Computed values

| compound | space group | case | theory | remark | result |
|---|---|---|---|---|---|
| pristine Ir(111) slab | - | band of the C-H stretch of CH3 bonded to N (the lower in wavenumber of 2 such; 3 modes per cell) at the reacting site after the step Ti(NMe2)4 → Ti(NMe2)3* + NMe2*, lateral cell size 1.0 nm² | r2SCAN+rVV10 | such values missed their lab check in r2SCAN+rVV10; the product may have lower forms | harmonic wavenumber of the band's lowest mode 2856 cm-1; harmonic wavenumber of the band's highest mode 2902 cm-1 |
| Q³ α-cristobalite SiO2(101) surface (4.9 SiOH nm⁻²) | - | band of the bend of OH bonded to Ga (2 modes per cell) at the reacting site before the step Ga-O-H* + HfCl4 → Ga-O-HfCl3* + HCl (earlier: GaMe3 binds at O-H and loses Me as CH4, then H2O replaces the grafted group's Me with OH, releasing CH4 (twice)), lateral cell size 1.6 nm² | r2SCAN+rVV10 | - | share of the named motion in the band 62 % |
| In-Zn-O in the amorphous phase (In:Zn at. ratio 1:2) | - | O atom (bonded to 4 Zn; 3.05 Å from the defect) at an O vacancy with two H 4.1 and 4.2 Å away (charge 0; as two H on metals; the missing O was bonded to 4 In; the metals nearest to the vacant site are In at 2.3 Å, In at 2.6 Å, In at 2.6 Å, In at 2.8 Å and Zn at 3.0 Å) | r2SCAN meta-GGA | such values missed their lab check; a learned potential made the glass | quadrupole coupling C_Q of ¹⁷O 2.68 MHz; field-gradient asymmetry η 0.46 |
| single interstitial Ir atom in a-Y2O3 | - | charge: 0, configurational average over supercells | DD-PBE0 on r2SCAN geometries | not checked against measurements; a learned potential made the glass | barrier to migrate 10 Å from its lowest site 3.14 eV |
| Ge(100)-p(2×2) (clean, buckled dimers) | - | surface Ge atom (bonded to 3 Ge, and to C of the adsorbate; 0.6 Å below the adsorbate-free surface's top heavy atom) beside intact adsorbed pyrrole, surface coverage 0.78 nm⁻² | HSE06 ΔSCF on r2SCAN+rVV10 geometries | a 3p hole stands in for the 3d one | core-level Ge 3d5/2 binding energy (from the vacuum level of the adsorbate-free surface, calibrated to one measured line) 34.16 eV; core-level Ge 3d5/2 binding-energy shift (relative to the substrate's own line) 0.33 eV |
| pristine monoclinic ZrO2(-111) | - | O atom (bonded to C, and to Zr of the surface; one of 2 alike) of intact adsorbed CO2, surface coverage 0.75 nm⁻² | HSE06 ΔSCF on r2SCAN+rVV10 geometries | its lab check passed, but had no case like this | core-level O 1s binding energy (from the vacuum level of the adsorbate-free surface, calibrated to one measured line) 536.47 eV; core-level O 1s binding-energy shift (relative to the substrate's own line) 1.29 eV |
| AuAl2 (purple plague) | Fm-3m, #225 | La diffusion by exchange with a vacancy, Al-substitutional, in a pair with V_Al, rich limits at Δμi = 0 or zero vacancy formation energy, whichever is reached first, without other compounds | optB86b-vdW on r2SCAN geometries | the same calculation in r2SCAN missed its lab check; an upper bound; diffusion in real samples may be far faster | activation energy of diffusion with equilibrium vacancies (Au-rich) 0.55 eV; activation energy of diffusion with equilibrium vacancies (Al-rich) 1.21 eV |
| dissociation of Ti(N(CH3)2)Cl2* into TiCl2* and N(CH3)2* on Si/Ti-terminated Ti5Si3(0001) | - | - | rev-vdW-DF2 | the program warned about an electronic state | Ti-N distance in the transition state (breaking bond) 3.43 Å; magnitude of the transition state's imaginary frequency (rigid slab) 30 cm-1; net Bader charge on the adsorbate in the transition state -0.64 e; zero-point correction to the forward barrier -0.03 eV |
| amorphous In-Ga-Zn oxide (In:Ga:Zn = 1:4:1) | - | O atom (bonded to 3 Ga; 2.85 Å from the defect) (the higher in coupling of 2 such) at an O vacancy holding one H (charge +1; as H on metal; the missing O was bonded to 3 Ga; nearest metals Ga at 1.7 Å, Ga at 1.9 Å, Ga at 2.4 Å, Ga at 3.6 Å and Ga at 3.8 Å) | r2SCAN meta-GGA | such values missed their lab check; a learned potential made the glass | quadrupole coupling C_Q of ¹⁷O 6.06 MHz; field-gradient asymmetry η 0.59 |
| amorphous phase of In-Ga-Zn-O with 1:1:2 cation stoichiometry | - | O atom (bonded to 1 In, 1 Ga and 2 Zn; to 1 In, 1 Ga and 1 Zn without the defect; 2.63 Å from the defect) at interstitial H (charge -1; as H on metal; nearest metals Zn at 1.6 Å, Zn at 1.9 Å, Ga at 2.5 Å, Zn at 2.6 Å and Ga at 3.0 Å) | LAK on r2SCAN geometries | such values missed their lab check; a learned potential made the glass; usually not the lowest form at this charge | quadrupole coupling C_Q of ¹⁷O 4.18 MHz |
| SiH2I adsorbed on Si-terminated IrSi(011) (axes b < a < c) precovered with 2.5 CH2CHCH2 per nm² | - | simulation cell of 1.57 nm² in the surface plane | r2SCAN+rVV10//rev-vdW-DF2 | the same calculation in rev-vdW-DF2 missed its lab check on clean surfaces; an adsorbed state may be short-lived | change in adsorption energy from the clean surface (positive if weaker) 0.14 eV |
| single interstitial Bi atom in a-Ta75Si25 | - | relaxed from the largest voids, site-averaged | PBEsol on r2SCAN geometries | the same calculation in r2SCAN missed its lab check; a learned potential made the glass; some hops end in hardly any well; single hops understate the barrier to diffusion | barrier of the easiest single hop 2.15 eV; solution energy at the easiest hop's saddle (against bulk Bi) 4.80 eV |